Relaxed structures from a DFT study of an O vacancy near the interface of amorphous La2O3 on amorphous HfO2

They can include metastable forms and reference structures, such as a clean host or a free molecule. Learned potentials proposed many of the starting structures, and made any amorphous part.

A periodic cell (Hf40La36O133), relaxed in r2SCAN:
209
Lattice="11 0 0 0 11 0 0 0 24.8596" pbc="T T T"
O 5.85 3.651 0.069
Hf 4.784 7.803 0.259
O 8.228 2.117 0.395
La 1.31 4.781 0.371
O 3.705 5.946 0.425
Hf 9.675 7.149 0.355
O 0.666 7.346 0.926
La 7.568 10.546 0.861
O 0.482 10.842 0.863
La 4.355 1.86 1.133
O 3.278 8.756 1.35
O 8.72 8.508 1.39
O 0.282 3.052 1.521
La 7.723 4.208 1.529
O 9.501 5.749 1.82
O 5.647 7.788 2.039
O 6.001 0.473 2.288
O 3.782 3.595 2.497
La 0.784 0.726 2.984
La 4.162 5.776 3.021
O 3.249 0.691 3.198
O 6.484 5.373 3.216
La 4.589 9.651 3.227
La 0.766 7.828 3.348
La 7.695 7.499 3.4
O 9.583 0.048 3.524
O 8.318 3.259 3.574
La 10.65 4.176 3.726
O 1.633 5.784 3.808
La 7.604 1.057 4.041
O 9.784 7.715 4.447
O 1.188 9.869 4.404
O 6.645 9.295 4.484
O 1.012 2.484 4.581
La 3.538 2.592 4.627
O 3.871 8.041 4.91
O 4.341 4.756 5.187
O 5.846 2.103 5.307
La 6.749 4.324 5.371
La 9.908 9.958 5.69
O 9.977 4.276 5.917
O 7.352 6.552 5.856
O 8.506 0.787 6.241
La 2.679 10.351 6.215
La 2.612 6.305 6.347
O 0.694 7.611 6.509
La 5.704 8.115 6.547
La 9.635 6.484 6.647
O 2.85 1.819 6.824
La 0.502 2.515 6.935
O 5.098 10.354 7.098
O 0.607 10.788 7.144
La 6.598 1.12 7.453
O 1.669 4.484 7.649
O 9.117 8.749 7.674
O 3.086 8.618 7.822
O 4.348 5.796 7.914
O 6.507 3.457 7.95
La 3.945 3.456 8.26
La 0.667 8.777 8.553
O 9.631 5.999 8.968
O 5.938 8.071 9.087
O 0.474 2.325 9.333
La 4.386 9.929 9.373
O 7.422 0.162 9.57
O 4.52 1.328 9.552
La 7.705 4.8 9.554
La 8.081 8.851 9.709
La 0.581 4.896 9.908
La 3.983 6.598 9.979
O 1.704 7.054 10.011
O 2.11 10.291 9.983
La 9.697 0.948 10.218
O 2.888 4.002 10.359
O 10.259 9.586 10.408
O 9.072 3.33 10.542
La 2.15 1.417 10.682
O 5.873 4.116 11.103
La 6.155 1.779 11.296
O 3.936 8.59 11.552
O 7.85 5.96 11.728
La 1.323 8.858 11.778
O 8.367 1.179 12.164
O 0.099 1.348 12.209
O 3.872 1.654 12.345
O 4.41 5.909 12.343
O 0.935 4.655 12.408
O 10.806 7.109 12.362
O 7.645 9.545 12.362
La 3.147 3.916 12.768
Hf 6.359 5.165 12.799
La 9.621 3.253 12.876
La 8.691 7.679 13.106
O 2.047 10.737 13.205
O 7.206 3.339 13.338
Hf 4.247 7.722 13.321
O 6.037 0.795 13.606
O 2.244 7.504 13.584
O 6.246 7.199 13.665
Hf 8.048 10.977 13.659
Hf 0.751 6.173 13.819
Hf 3.877 0.401 13.985
Hf 0.418 0.597 14.127
O 9.892 9.9 14.123
O 4.443 9.474 14.4
O 5.238 4.408 14.467
O 9.601 1.548 14.565
O 1.367 2.295 14.597
O 10.59 4.584 14.71
O 2.401 5.044 14.853
O 7.933 5.883 14.874
Hf 6.296 2.488 14.95
O 10.34 7.271 15.028
O 4.203 2.025 15.058
O 4.469 7.104 15.465
O 7.673 8.985 15.454
O 7.501 0.796 15.679
Hf 6.566 7.154 15.736
O 2.736 10.899 15.871
Hf 1.147 3.717 15.951
O 8.062 3.349 16.08
Hf 4.132 4.929 16.101
Hf 9.755 8.943 16.065
O 10.996 0.038 16.194
Hf 9.421 5.45 16.181
Hf 3.979 9.153 16.389
O 5.145 0.057 16.488
Hf 9.265 1.516 16.703
O 5.442 3.082 16.846
O 0.443 5.691 16.838
O 2.93 3.485 16.858
O 10.651 3.012 17.123
O 8.764 7.237 17.105
Hf 6.836 10.284 17.064
Hf 3.795 1.583 17.177
O 5.954 5.623 17.192
O 2.273 8.443 17.192
O 5.76 8.49 17.212
O 8.838 10.443 17.414
Hf 1.479 10.414 17.516
O 3.36 6.088 17.599
O 10.899 8.946 17.754
O 1.841 1.474 17.949
Hf 7.077 3.706 17.876
O 8.742 4.914 18.068
O 7.793 1.828 18.199
Hf 1.427 6.68 18.242
O 3.513 10.455 18.268
O 10.047 1.188 18.95
Hf 4.863 6.326 18.926
O 1.446 4.539 18.973
O 6.305 10.314 19.05
O 4.655 1.788 19.134
Hf 0.59 2.695 19.141
Hf 8.882 6.555 19.212
Hf 9.83 10.121 19.231
O 8.502 8.561 19.361
O 0.862 10.552 19.493
O 6.852 6.646 19.615
O 10.871 6.893 19.623
O 4.506 4.626 19.811
O 7.065 3.532 19.881
O 2.688 6.705 19.969
Hf 4.538 10.922 19.96
O 4.817 8 20.08
Hf 8.448 1.965 20.331
O 9.985 3.375 20.34
Hf 6.709 8.676 20.28
O 1.737 2.631 20.801
Hf 2.503 4.72 20.753
O 8.628 10.865 20.782
Hf 5.298 2.938 20.863
O 3.104 9.798 20.95
O 10.422 9.085 21.082
Hf 1.216 10.059 21.341
O 9.078 5.996 21.378
O 5.688 9.977 21.522
O 6.745 1.696 21.556
O 0.778 5.246 21.577
Hf 3.484 7.802 21.649
O 4.118 1.133 21.676
Hf 10.868 7.013 21.898
O 3.684 3.565 22.051
O 7.552 8.135 22.091
O 1.544 8.176 22.184
Hf 10.114 4.104 22.319
O 9.061 2.299 22.415
O 6.109 4.132 22.428
O 3.4 5.967 22.377
Hf 8.911 9.581 22.422
O 0.99 0.438 22.675
Hf 2.458 2.045 22.799
Hf 7.519 6.145 22.91
Hf 4.867 10.659 23.243
O 0.628 3.163 23.362
O 3.793 8.746 23.436
Hf 7.212 2.579 23.469
O 10.191 8.385 23.485
O 8.427 4.416 23.582
Hf 4.519 4.726 23.733
O 10.655 5.825 23.655
O 5.754 6.493 23.751
O 8.808 10.861 23.807
O 3.227 0.548 24.116
O 5.98 1.053 24.124
O 3.06 3.305 24.397
La 10.406 1.524 24.579
O 5.9 9.467 24.581
La 1.62 9.241 24.676

A periodic cell (Hf40La36O133), relaxed in r2SCAN:
209
Lattice="11 0 0 0 11 0 0 0 24.8596" pbc="T T T"
Hf 5.064 7.889 0.135
O 8.255 2.215 0.375
La 1.274 4.686 0.376
O 4.113 6.024 0.407
Hf 9.777 7.116 0.366
O 0.731 7.326 0.91
La 7.561 10.36 0.913
O 0.573 10.816 0.879
La 4.381 1.913 1.103
O 3.509 8.65 1.34
O 0.313 2.978 1.521
La 7.669 4.345 1.459
O 9.012 8.491 1.521
O 9.634 5.639 1.764
O 6.068 8.385 1.814
O 6.039 0.511 2.258
O 3.666 3.684 2.436
La 0.788 0.759 2.971
La 4.053 5.854 2.963
O 3.269 0.731 3.146
O 6.381 5.551 3.133
La 4.639 9.719 3.221
La 0.666 7.878 3.344
La 7.689 7.58 3.427
O 9.569 0.105 3.501
O 8.247 3.416 3.555
La 10.626 4.2 3.713
O 1.581 5.843 3.791
La 7.621 1.185 3.977
O 1.183 9.889 4.393
O 9.746 7.757 4.496
O 1.006 2.51 4.575
La 3.505 2.639 4.584
O 6.662 9.341 4.557
O 3.92 8.024 4.855
O 4.29 4.8 5.123
O 5.823 2.158 5.254
La 6.656 4.41 5.33
La 9.864 10.025 5.696
O 10.019 4.311 5.914
O 7.336 6.581 5.855
O 8.501 0.87 6.199
La 2.667 10.404 6.201
La 2.602 6.343 6.333
O 0.678 7.619 6.517
La 5.69 8.157 6.541
La 9.618 6.505 6.659
O 2.851 1.856 6.79
La 0.499 2.561 6.929
O 5.075 10.404 7.092
O 0.592 10.827 7.132
La 6.585 1.165 7.407
O 1.681 4.512 7.654
O 9.114 8.792 7.671
O 3.075 8.657 7.782
O 6.486 3.496 7.914
O 4.346 5.824 7.892
La 3.929 3.479 8.259
La 0.659 8.809 8.539
O 9.625 6.011 8.975
O 5.926 8.103 9.089
O 0.48 2.355 9.334
La 4.374 9.959 9.358
O 7.418 0.203 9.542
O 4.505 1.354 9.548
La 7.701 4.807 9.55
La 8.068 8.896 9.708
La 0.589 4.925 9.914
La 3.993 6.613 9.973
O 1.714 7.082 9.999
O 2.104 10.312 9.976
La 9.703 0.971 10.207
O 2.89 4.027 10.362
O 10.257 9.603 10.402
O 9.053 3.329 10.539
La 2.148 1.437 10.692
O 5.876 4.123 11.099
La 6.157 1.788 11.291
O 3.936 8.597 11.548
O 7.86 5.95 11.735
La 1.326 8.865 11.77
O 8.371 1.179 12.157
O 0.102 1.363 12.208
O 3.877 1.66 12.348
O 4.415 5.912 12.339
O 7.65 9.546 12.346
O 0.939 4.661 12.41
O 10.812 7.112 12.357
La 3.152 3.923 12.774
Hf 6.362 5.166 12.801
La 9.617 3.259 12.877
La 8.693 7.678 13.101
O 2.051 10.745 13.201
O 7.202 3.334 13.332
Hf 4.252 7.725 13.317
O 6.041 0.79 13.604
O 2.248 7.509 13.579
Hf 8.052 10.977 13.65
O 6.249 7.199 13.663
Hf 0.757 6.18 13.818
Hf 3.884 0.399 13.986
Hf 0.424 0.604 14.127
O 9.892 9.901 14.12
O 4.441 9.469 14.402
O 5.242 4.408 14.472
O 9.604 1.548 14.557
O 1.367 2.301 14.605
O 10.6 4.588 14.715
O 2.406 5.048 14.861
O 7.935 5.877 14.865
Hf 6.301 2.483 14.951
O 10.343 7.271 15.026
O 4.207 2.025 15.057
O 7.671 8.983 15.444
O 4.471 7.092 15.465
O 7.509 0.792 15.674
Hf 6.569 7.146 15.739
O 2.736 10.898 15.874
Hf 1.149 3.725 15.959
O 8.071 3.343 16.069
Hf 4.142 4.925 16.11
Hf 9.751 8.948 16.064
O 10.999 0.043 16.191
Hf 9.429 5.47 16.174
Hf 3.976 9.136 16.392
O 5.146 0.052 16.478
Hf 9.281 1.496 16.696
O 5.455 3.068 16.854
O 2.933 3.474 16.861
O 0.446 5.697 16.86
Hf 6.842 10.276 17.047
O 10.671 2.984 17.135
O 8.755 7.241 17.091
Hf 3.796 1.571 17.168
O 5.96 5.613 17.197
O 2.267 8.421 17.189
O 5.763 8.478 17.212
O 8.841 10.443 17.424
Hf 1.479 10.396 17.522
O 3.373 6.079 17.617
O 10.892 8.957 17.744
Hf 7.101 3.71 17.862
O 1.856 1.447 17.982
O 8.765 4.916 18.059
O 7.837 1.836 18.203
Hf 1.456 6.647 18.279
O 3.517 10.404 18.252
O 10.083 1.145 18.982
O 1.443 4.528 18.978
Hf 4.859 6.304 18.961
O 6.291 10.309 19.016
O 4.652 1.758 19.133
Hf 0.586 2.674 19.146
Hf 8.901 6.553 19.214
O 8.519 8.55 19.334
Hf 9.865 10.094 19.258
O 0.913 10.468 19.519
O 6.877 6.605 19.628
O 10.89 6.925 19.64
O 4.485 4.603 19.825
O 7.051 3.509 19.866
Hf 4.516 10.864 19.949
O 2.737 6.664 20.033
O 4.852 7.925 20.17
Hf 6.72 8.675 20.249
Hf 8.44 1.939 20.333
O 9.956 3.341 20.331
O 1.721 2.619 20.82
Hf 5.279 2.905 20.809
Hf 2.462 4.695 20.792
O 8.601 10.844 20.78
O 3.177 9.663 20.997
O 10.432 9.093 21.142
O 9.058 5.985 21.367
Hf 1.292 9.974 21.375
O 0.671 5.191 21.504
O 5.744 10.017 21.463
O 4.09 1.094 21.642
O 6.727 1.732 21.594
Hf 3.627 7.664 21.838
Hf 10.887 7.002 21.911
O 3.724 3.526 22.033
O 7.582 8.106 22.005
Hf 10.093 4.084 22.315
O 1.578 8.131 22.3
O 9.067 2.265 22.432
O 6.122 4.286 22.361
Hf 8.865 9.578 22.431
O 3.044 5.856 22.52
O 1.063 0.382 22.687
Hf 7.346 6.065 22.682
Hf 2.456 2.034 22.809
O 5.402 6.748 23.006
Hf 4.927 10.724 23.174
O 0.621 3.123 23.374
Hf 7.226 2.606 23.494
O 8.385 4.463 23.498
O 10.043 8.255 23.461
O 3.837 8.861 23.506
Hf 4.5 4.782 23.665
O 10.664 5.771 23.665
O 8.862 10.793 23.893
O 3.287 0.605 24.139
O 5.992 1.083 24.148
O 6.175 9.449 24.212
O 3.065 3.36 24.376
La 10.397 1.463 24.582
La 1.771 9.237 24.747
O 5.85 3.683 24.839

A periodic cell (Hf40La36O133), relaxed in r2SCAN:
209
Lattice="11 0 0 0 11 0 0 0 24.8596" pbc="T T T"
La 1.954 9.261 0.087
O 8.279 2.235 0.337
Hf 9.575 7.071 0.27
O 3.531 5.752 0.391
La 1.32 4.79 0.474
O 0.833 0.029 0.791
O 8.069 8.31 0.942
La 7.853 10.847 0.93
O 0.208 7.837 1.038
La 4.386 1.872 1.103
O 0.307 2.977 1.569
La 7.525 4.279 1.551
O 9.391 5.683 1.739
O 5.493 7.984 1.684
O 2.682 8.706 2.114
O 6.005 0.402 2.214
O 4.309 3.62 2.526
La 4.087 5.944 2.715
La 0.73 0.726 2.944
O 9.268 0.121 2.976
O 1.531 5.585 2.964
O 3.224 0.787 3.152
O 6.431 5.656 3.173
La 4.512 9.693 3.184
La 7.651 7.648 3.363
La 0.864 7.85 3.391
O 8.102 3.348 3.607
La 10.562 4.155 3.595
La 7.45 1.125 4.075
O 9.704 7.831 4.38
O 0.961 2.495 4.532
La 3.448 2.727 4.545
O 6.588 9.351 4.514
O 0.974 9.992 4.496
O 3.792 8.208 4.983
O 4.15 4.965 5.082
La 6.513 4.486 5.28
O 5.722 2.218 5.36
La 9.857 9.971 5.72
O 10.128 4.358 5.845
O 7.317 6.617 5.83
O 8.484 0.828 6.158
La 2.621 10.405 6.217
O 0.694 7.578 6.417
La 2.709 6.39 6.487
La 5.701 8.23 6.524
La 9.607 6.493 6.593
O 2.809 1.848 6.762
La 0.508 2.6 6.902
O 5.072 10.42 7.132
O 0.553 10.754 7.204
La 6.58 1.181 7.474
O 1.72 4.503 7.675
O 9.136 8.773 7.651
O 3.069 8.609 7.826
O 6.499 3.454 8.025
O 4.409 5.753 7.966
La 3.915 3.42 8.293
La 0.64 8.751 8.546
O 9.652 5.988 8.911
O 5.936 8.109 9.093
O 0.5 2.335 9.321
La 4.357 9.923 9.385
O 7.455 0.198 9.542
O 4.512 1.323 9.555
La 7.716 4.817 9.566
La 8.066 8.893 9.721
La 0.579 4.886 9.927
La 4.011 6.57 10.036
O 1.728 7.035 10.007
O 2.088 10.28 9.991
La 9.725 0.966 10.207
O 2.89 3.977 10.392
O 10.257 9.577 10.393
O 9.13 3.368 10.55
La 2.142 1.408 10.715
O 5.882 4.119 11.125
La 6.153 1.792 11.306
O 3.932 8.566 11.564
O 7.83 5.987 11.72
La 1.323 8.847 11.783
O 8.372 1.188 12.148
O 0.108 1.334 12.216
O 7.66 9.555 12.337
O 3.881 1.633 12.355
O 0.937 4.649 12.425
O 4.407 5.888 12.375
O 10.802 7.099 12.365
La 3.144 3.891 12.812
Hf 6.369 5.166 12.825
La 9.636 3.244 12.89
La 8.684 7.683 13.115
O 2.055 10.732 13.216
O 7.214 3.333 13.343
Hf 4.242 7.707 13.345
O 6.048 0.788 13.612
O 2.234 7.501 13.596
Hf 8.06 10.986 13.648
O 6.24 7.201 13.677
Hf 0.747 6.171 13.83
Hf 3.891 0.385 14.004
O 9.883 9.889 14.135
Hf 0.433 0.59 14.153
O 4.435 9.456 14.414
O 5.243 4.395 14.483
O 9.597 1.523 14.558
O 1.345 2.305 14.614
O 10.587 4.576 14.722
O 7.916 5.861 14.848
O 2.399 5.037 14.874
Hf 6.306 2.484 14.96
O 10.325 7.261 15.033
O 4.198 2.027 15.056
O 4.464 7.084 15.474
O 7.652 8.974 15.455
O 7.505 0.787 15.684
Hf 6.558 7.127 15.76
O 2.724 10.895 15.893
Hf 1.132 3.734 15.981
O 8.063 3.343 16.073
Hf 4.139 4.898 16.127
Hf 9.732 8.938 16.082
O 10.991 0.033 16.207
Hf 9.406 5.457 16.168
Hf 3.962 9.115 16.403
O 5.129 0.037 16.471
Hf 9.284 1.465 16.703
O 5.455 3.044 16.865
O 2.918 3.448 16.875
O 0.416 5.677 16.86
Hf 6.836 10.267 17.039
O 10.681 2.933 17.149
O 8.72 7.222 17.08
Hf 3.785 1.556 17.167
O 5.935 5.59 17.192
O 2.235 8.404 17.156
O 5.747 8.455 17.242
O 8.83 10.436 17.452
O 3.344 6.067 17.592
Hf 1.465 10.37 17.55
O 10.872 8.946 17.753
Hf 7.098 3.706 17.875
O 1.869 1.399 18.025
O 8.771 4.897 18.061
O 7.88 1.845 18.215
Hf 1.431 6.662 18.281
O 3.51 10.321 18.273
O 1.403 4.538 18.976
Hf 4.785 6.295 18.985
O 6.254 10.31 18.987
O 10.115 1.093 19.062
O 4.643 1.73 19.124
Hf 0.598 2.663 19.159
Hf 8.896 6.533 19.216
O 8.512 8.524 19.32
Hf 9.873 10.05 19.33
O 6.847 6.562 19.571
O 0.947 10.356 19.564
O 10.87 6.979 19.65
O 4.461 4.567 19.793
O 7.049 3.472 19.876
Hf 4.496 10.852 19.942
O 2.72 6.67 19.964
Hf 6.692 8.635 20.182
Hf 8.456 1.916 20.346
O 9.981 3.332 20.33
O 4.846 7.822 20.331
O 1.772 2.646 20.794
Hf 5.265 2.897 20.811
Hf 2.446 4.735 20.779
O 8.538 10.824 20.798
O 10.385 9.144 21.245
O 3.2 9.69 21.158
O 9.083 5.936 21.322
O 5.763 10.019 21.397
O 0.677 5.269 21.521
Hf 1.27 9.976 21.466
O 4.149 1.125 21.64
O 6.721 1.715 21.634
Hf 10.848 7.081 21.929
O 7.457 7.99 21.905
Hf 3.702 7.75 22.035
O 3.718 3.561 22.052
Hf 10.132 4.12 22.286
O 6.119 4.256 22.298
O 9.06 2.31 22.419
O 3.097 5.905 22.448
O 1.584 8.169 22.479
Hf 8.614 9.624 22.529
O 1.079 0.495 22.629
Hf 7.326 5.955 22.558
Hf 2.491 2.028 22.789
Hf 5.04 10.79 23.124
O 5.423 6.671 23.153
O 0.665 3.198 23.304
O 9.666 8.078 23.321
Hf 7.233 2.683 23.454
O 8.419 4.512 23.496
Hf 4.382 4.765 23.713
O 10.687 5.84 23.738
O 4.244 8.894 23.698
O 6.799 9.675 23.856
O 9.271 10.753 23.924
O 3.363 0.527 24.067
O 6.045 1.136 24.198
O 3.038 3.241 24.408
La 10.546 1.576 24.54
Hf 6.191 7.948 24.703
O 5.842 3.755 24.783

A periodic cell (Hf40La36O133, charge -1, net moment 1 μB), relaxed in r2SCAN:
209
Lattice="11 0 0 0 11 0 0 0 24.8596" pbc="T T T"
O 5.811 3.613 0.076
Hf 9.649 7.16 0.338
Hf 4.731 7.789 0.265
O 8.209 2.123 0.391
La 1.291 4.784 0.353
O 3.627 5.933 0.434
La 7.541 10.555 0.845
O 0.639 7.332 0.93
O 0.471 10.838 0.862
La 4.344 1.863 1.119
O 8.687 8.512 1.382
O 3.222 8.731 1.382
O 0.259 3.046 1.532
La 7.685 4.213 1.505
O 9.447 5.763 1.81
O 5.602 7.762 2.051
O 5.982 0.484 2.297
O 3.768 3.581 2.507
La 0.771 0.725 2.975
La 4.133 5.768 3.015
O 3.227 0.67 3.244
O 6.459 5.368 3.218
La 4.575 9.645 3.216
La 0.753 7.828 3.327
La 7.679 7.49 3.382
O 9.569 0.057 3.527
O 8.297 3.263 3.562
La 10.627 4.169 3.713
O 1.615 5.786 3.815
La 7.588 1.064 4.035
O 9.768 7.713 4.441
O 1.149 9.861 4.407
O 6.633 9.286 4.482
O 0.994 2.485 4.584
La 3.524 2.587 4.633
O 3.85 8.062 4.926
O 4.321 4.761 5.193
O 5.835 2.108 5.316
La 6.732 4.329 5.364
La 9.891 9.953 5.682
O 9.956 4.272 5.912
O 7.337 6.551 5.857
O 8.488 0.784 6.239
La 2.66 10.347 6.198
La 2.599 6.308 6.35
O 0.678 7.607 6.52
La 5.698 8.128 6.54
La 9.621 6.481 6.643
O 2.833 1.82 6.829
La 0.489 2.515 6.937
O 5.088 10.361 7.098
O 0.59 10.786 7.139
La 6.588 1.126 7.458
O 1.655 4.484 7.651
O 9.097 8.745 7.678
O 3.064 8.633 7.822
O 4.328 5.797 7.923
O 6.495 3.462 7.958
La 3.93 3.457 8.268
La 0.651 8.783 8.555
O 9.629 5.987 8.963
O 5.922 8.082 9.086
O 0.468 2.325 9.34
La 4.364 9.936 9.368
O 7.42 0.172 9.575
O 4.514 1.33 9.558
La 7.701 4.801 9.562
La 8.063 8.86 9.717
La 0.575 4.897 9.919
La 3.975 6.603 9.99
O 1.697 7.06 10.014
O 2.091 10.3 9.99
La 9.692 0.953 10.236
O 2.883 4.007 10.363
O 10.245 9.585 10.411
O 9.07 3.338 10.556
La 2.141 1.422 10.706
O 5.872 4.118 11.114
La 6.153 1.781 11.313
O 3.927 8.595 11.555
O 7.829 5.989 11.714
La 1.312 8.864 11.786
O 8.362 1.183 12.18
O 0.093 1.353 12.213
O 4.407 5.916 12.348
O 3.875 1.665 12.351
O 0.934 4.655 12.414
O 10.804 7.104 12.36
O 7.643 9.558 12.363
La 3.147 3.92 12.789
Hf 6.358 5.176 12.805
La 9.623 3.251 12.897
La 8.691 7.692 13.109
O 2.05 10.758 13.187
O 7.207 3.35 13.348
Hf 4.242 7.731 13.331
O 6.035 0.802 13.618
O 2.236 7.515 13.587
O 6.242 7.213 13.663
Hf 8.05 10.976 13.681
Hf 0.747 6.178 13.827
Hf 3.876 0.414 13.997
Hf 0.422 0.596 14.14
O 9.918 9.909 14.095
O 4.433 9.483 14.402
O 5.234 4.42 14.465
O 9.604 1.549 14.575
O 1.357 2.311 14.596
O 10.584 4.596 14.716
O 2.396 5.053 14.856
O 7.94 5.899 14.866
Hf 6.293 2.499 14.964
O 10.345 7.284 15.027
O 4.196 2.047 15.056
O 7.706 9.013 15.414
O 4.466 7.114 15.466
O 7.5 0.819 15.687
Hf 6.569 7.176 15.733
O 2.717 10.909 15.854
Hf 1.145 3.726 15.959
O 8.057 3.375 16.093
Hf 4.142 4.936 16.116
Hf 9.755 8.957 16.06
O 10.989 0.029 16.189
Hf 9.414 5.464 16.191
Hf 3.972 9.17 16.397
O 5.136 0.087 16.483
Hf 9.259 1.536 16.727
O 0.443 5.704 16.838
O 5.437 3.097 16.853
O 2.925 3.494 16.864
O 10.641 3.038 17.123
O 8.757 7.257 17.102
O 5.793 8.547 17.138
Hf 6.827 10.321 17.096
Hf 3.782 1.59 17.189
O 5.945 5.638 17.181
O 2.26 8.452 17.189
O 8.833 10.444 17.415
Hf 1.458 10.417 17.526
O 3.355 6.087 17.597
O 10.88 8.953 17.762
O 1.817 1.486 17.94
Hf 7.064 3.742 17.893
O 8.74 4.934 18.082
O 7.776 1.845 18.198
Hf 1.44 6.665 18.248
O 3.487 10.487 18.234
O 10.04 1.194 18.911
O 1.445 4.551 18.989
Hf 4.836 6.341 18.962
O 4.648 1.751 19.128
O 6.342 10.325 19.083
Hf 0.588 2.707 19.151
Hf 8.89 6.576 19.236
Hf 9.806 10.118 19.238
O 8.465 8.563 19.421
O 0.842 10.549 19.504
O 6.824 6.621 19.555
O 10.888 6.889 19.619
O 4.688 8.246 19.678
O 4.471 4.572 19.793
O 7.046 3.529 19.89
Hf 4.534 10.859 19.935
O 2.753 6.692 19.98
Hf 8.441 1.967 20.333
O 9.977 3.368 20.344
Hf 6.617 8.57 20.307
O 1.73 2.616 20.805
Hf 2.521 4.732 20.785
O 8.699 10.911 20.817
Hf 5.268 2.911 20.853
O 3.081 9.797 20.945
O 10.418 9.044 21.072
Hf 1.204 10.016 21.349
O 9.072 5.995 21.367
O 6.735 1.676 21.549
O 5.587 9.856 21.544
O 0.767 5.232 21.58
Hf 3.638 7.838 21.561
O 4.114 1.103 21.669
Hf 10.903 7.016 21.911
O 3.665 3.542 22.063
O 7.582 8.148 22.118
O 1.58 8.139 22.169
Hf 10.082 4.123 22.321
O 9.034 2.32 22.422
O 6.072 4.112 22.429
O 3.411 5.977 22.379
Hf 8.931 9.576 22.416
O 0.975 0.407 22.68
Hf 2.432 2.029 22.791
Hf 7.469 6.176 22.895
Hf 4.829 10.643 23.254
O 0.601 3.153 23.355
O 3.774 8.735 23.441
Hf 7.183 2.582 23.459
O 10.236 8.415 23.504
O 8.387 4.439 23.579
Hf 4.484 4.729 23.727
O 10.646 5.824 23.661
O 8.793 10.855 23.81
O 5.793 6.413 23.94
O 3.207 0.541 24.124
O 5.971 1.034 24.117
O 3.031 3.292 24.398
La 10.385 1.517 24.571
O 5.84 9.471 24.637
La 1.597 9.219 24.655
